DFT results

Crystal; Space group; System; Theory; Remark; Result
Ga1 In1 O3; Cm; +1% axial strain in the [001] direction; DFT-LDA; -; "direction-averaged hole mass mh (harmonic mean) 1.843 m_0; energy relative to the unstrained structure 0.588 meV per atom; uniaxial stress (+ tensile, − compressive) 1.571 GPa"
Mg4SnSiO8; F-43m; +1.5% biaxial strain in the (001) plane; DFT (PBE); doubtful; direction-averaged hole mass mh (harmonic mean) 3.292 m_0
ordered Bi2Te1.5Se1.5; -; isolated sheet; RPBE; -; direction-averaged hole mass mh (harmonic mean) 1.089 m_0
Cu2 Ga1 In1 O4; P-6m2; -; DFT (PBE); doubtful; direction-averaged hole mass mh (harmonic mean) 3.126 m_0
ordered Hf0.75Ti0.25O2; I-42m; -; DFT (PBEsol); -; direction-averaged hole mass mh (harmonic mean) 1.537 m_0
orthorhombic LaYO3; Pnma; -; DFT (PBEsol); doubtful; direction-averaged hole mass mh (harmonic mean) 1.696 m_0
WMoSe3Te; P3m1; -3.6% biaxial strain in the (0001) plane, other dimensions held; r2SCAN+D3(BJ); -; "direction-averaged hole mass mh (harmonic mean) 2.202 m_0; energy relative to the unstrained structure 41.87 meV per atom; ⟨σ∥⟩ (tension positive) -9.167 GPa"
K2WO4; C2/m; -; DFT (PBEsol); -; direction-averaged hole mass mh (harmonic mean) 3.073 m_0
Bi1 Li1 O3; R-3c; -; DFT (PBE); doubtful; direction-averaged hole mass mh (harmonic mean) 3.089 m_0
Mg1 O4 Sn3; Amm2; -; rev-vdW-DF2; -; direction-averaged hole mass mh (harmonic mean) 0.919 m_0
C1 N4 Si2; Aea2; -2% isotropic strain within the (001) plane; DFT (PBE); doubtful; direction-averaged hole mass mh (harmonic mean) 2.401 m_0
B8 MgTe; -; -; DFT (PBEsol); -; direction-averaged hole mass mh (harmonic mean) 0.282 m_0